Computed values

Crystal; Space group; Case; Theory; Remark; Result
a-InGaZnO₄ (cooling rate 3 K/ps); -; "Ga atom (neighbours O at 1.78, 1.80 and 1.82 Å; nearest metal Ga at 2.55 Å; 1.87 Å from the defect) at an O vacancy (charge +1; the missing O was bonded to 3 Ga; nearest metals Ga at 1.9 Å, Ga at 1.9 Å, Ga at 2.2 Å, Ga at 2.9 Å and Zn at 3.4 Å)"; HSE06 on r2SCAN geometries; "not checked against measurements; a learned potential made the glass; this method's Ga and In couplings were 30 to 70% too small in two measured radicals; the isotropic part lacks core polarization; this form is never the stable one in HSE06"; "A_iso(⁶⁹Ga) 270 MHz; gallium-69 principal hyperfine value of least magnitude 212 MHz; gallium-69 principal hyperfine parameter A of intermediate magnitude 221 MHz; ⁶⁹Ga hyperfine tensor eigenvalue of greatest magnitude 375 MHz"
Ru (0001), bare; -; "reaction CoCp(CO)2 → C7H4CoO2* + H* (by C-H scission; CoCp(CO)2 = dicarbonyl(cyclopentadienyl)cobalt) at a full inhibitor layer of bis(dimethylamino)dimethylsilane (bound by SiMe2(NMe2)2 → SiC6H17N2* + ½ H2; 1.9 per nm²), 1.57 nm² cell"; r2SCAN+rVV10; "not checked against measurements; no path to this product was searched; the inhibitors move aside, over an unknown barrier"; ΔE_rxn (separated reactants → adsorbed products) -2.82 eV
4-atom antimony nucleus on α-cristobalite SiO₂(101) bearing 4.9 single (non-geminal) silanols per nm²; -; lowest form found, unreacted with the surface; HSE06+D3(BJ)//r2SCAN+rVV10; the same calculation in r2SCAN+rVV10 missed its lab check; "per-atom dissociation energy of the supported cluster into isolated adatoms 2.17 eV; E_b/n relative to isolated gas-phase atoms (positive = bound) 2.47 eV; fragmentation energy into adsorbed clusters of 2 and 2 atoms 3.13 eV"
monoclinic HfO₂; P2₁/c; vacant oxygen site next to fluorine on the oxygen site, on the O site with 3 Hf neighbours at a mean 2.08 Å and the O site with 3 Hf neighbours at a mean 2.08 Å, net spin 0 μB at charge +3 and 1 μB at charge +2; r2SCAN; "the pair isn't bound at some charges; the host also self-traps holes; such energies were too low in their lab check"; "photon energy of vertical emission on hole capture at charge +2, if radiative 1.46 eV; vertical photoionisation energy for hole release from charge state +3 3.92 eV"